First-principles data

Task: estimate the r2SCAN+rVV10 result for cubic potassium hexachloroplatinate (100) with a face-centered cubic palladium(100) overlayer, coincidence cell 4.
Answer: shortest distance across 2.47 Å and interface dipole 0.653 eV

Q: What does a dielectric-dependent hybrid + SOC give for the interface of Sr0.5Ca0.5SnO3 with lanthanum scandate, strained to Sr0.5Ca0.5SnO3 (001)?
A: The hole barrier from the first layer into the second is -0.766 eV, the calculated first layer's gap is 4.62 eV and the calculated second layer's gap is 6.19 eV.

Q: What does r2SCAN+rVV10 give for hexagonal boron nitride (0001) with a monoclinic CaGa4O7(20-1) overlayer, coincidence cell 2?
A: The work of separation is 0.323 J/m², the shortest distance across is 2.83 Å and the interface dipole is 0.213 eV.

Q: What does r2SCAN+rVV10 give for orthorhombic Bi2MoO6(100) with a monoclinic strontium pyroborate (001) overlayer?
A: The work of separation is 0.956 J/m², the shortest distance across is 2.18 Å and the interface dipole is -1.98 eV.

Task: estimate the a learned potential, on a structure that it relaxed and DFT didn't result for α-bismuth arsenate (partner: Pt(111)).
Answer: work of adhesion to Pt(111) by a learned potential, on a structure that it relaxed and DFT didn't 0.80 J/m², wetting ratio with Pt(111) by a learned potential, on a structure that it relaxed and DFT didn't 0.18 and energy of the interface with Pt(111) by a learned potential, on a structure that it relaxed and DFT didn't 1.95 J/m²

Q: What does r²SCAN give for Zn3SeS2(33-1) surface (space group Cc)?
A: The surface energy is 0.5 J/m².

Task: estimate the r2SCAN+rVV10 with HSE06 band edges result for cubic potassium selenide (110) with a trigonal cadmium metaarsenate (10-11) overlayer.
Answer: valence offset (film less substrate) -2.32 eV and conduction offset (film less substrate) -1.06 eV

Task: estimate the r²SCAN result for an osmium/SiGe(110) stack.
Answer: interface energy 1.25 J/m²

Task: estimate the r2SCAN+rVV10 result for Cmcm Hf3AlN(001) on Fd-3m C(111).
Answer: shortest distance across 1.99 Å

Q: What does r²SCAN give for a zirconium monosilicide/germanium(110) stack?
A: The interface energy is 0.348 J/m².

Task: estimate the r2SCAN+rVV10 with HSE06 band edges result for Pm-3m CsBr(110) on P-4m2 CdZnTe2(112) [zincblende (110)].
Answer: valence offset (film less substrate) -2.32 eV and conduction offset (film less substrate) 1.72 eV

Q: What does r2SCAN+rVV10 give for monoclinic niobium pentoxide (100) with a rhombohedral calcium hexafluoroplatinate (01-12) overlayer?
A: The work of separation is 0.911 J/m², the shortest distance across is 2.21 Å and the interface dipole is 0.541 eV.

Task: estimate the r2SCAN+rVV10 result for orthorhombic calcium hydride (100) with a cubic RuGe(100) overlayer.
Answer: work of separation 2.10 J/m², shortest distance across 1.64 Å and interface dipole 0.999 eV

Task: estimate the r2SCAN+rVV10 result for P63/mmc Ti2GaN(0001) on P-3m1 La2O2S(0001).
Answer: shortest distance across 2.01 Å and interface dipole 2.81 eV

Task: estimate the r2SCAN+rVV10 with HSE06 band edges result for Fm-3m Al(110) on Pm-3m CsAu(110) (remark: this method failed a lab check: a barrier's change between two metals on one substrate).
Answer: electron barrier -0.159 eV and hole barrier 1.23 eV

Q: What does a dielectric-dependent hybrid + SOC give for β-In0.25Ga1.75O3/β-Ga2O3 on β-AlIn0.25Ga0.75O3(001)?
A: The electron barrier from the first layer into the second is 0.189 eV, the calculated first layer's gap is 4.90 eV and the calculated second layer's gap is 5.10 eV.

Task: estimate the r2SCAN+rVV10 result for orthorhombic perovskite yttrium scandate (100) with a cubic lutetium monosulfide (100) overlayer (remark: this method failed a lab check: work of separation).
Answer: work of separation 1.32 J/m²

Task: estimate the r2SCAN+rVV10 result for rhombohedral RbLaSe2(10-14) with a hexagonal cadmium(0001) overlayer, coincidence cell 2 (remark: this method failed a lab check: work of separation).
Answer: work of separation 0.526 J/m²

Task: estimate the r2SCAN+rVV10 with HSE06 band edges result for orthorhombic silver sulfate (011) with a tetragonal tin dioxide (100) overlayer.
Answer: valence offset (film less substrate) -0.300 eV and conduction offset (film less substrate) -0.610 eV

Task: estimate the r2SCAN+rVV10 result for R-3m YOF(0001) on F-43m BP(111)B.
Answer: shortest distance across 3.02 Å

Task: estimate the r2SCAN+rVV10 with HSE06 band edges result for F-43m ZnTe(110) on F-43m SiC(110).
Answer: valence offset (film less substrate) 0.976 eV and conduction offset (film less substrate) 0.787 eV

Task: estimate the r2SCAN+rVV10 with HSE06 band edges result for P63/mmc Zr(10-10) on P-3m1 SrZn2As2(10-11) (remark: this method failed a lab check: a barrier's change between two metals on one substrate).
Answer: electron barrier 0.238 eV and hole barrier 0.850 eV

Q: What does r2SCAN+rVV10 give for I4/mmm Ba2ZrO4(001) on I4122 CdAs2(110)?
A: The work of separation is 0.843 J/m², the shortest distance across is 2.10 Å and the interface dipole is -1.74 eV.

Q: What does r2SCAN+rVV10 give for two-layer TiBr2?
A: The work of separation is 0.203 J/m², the shear stiffness is 11.1 GPa/nm and the gap between the layers' outermost nuclei is 3.20 Å.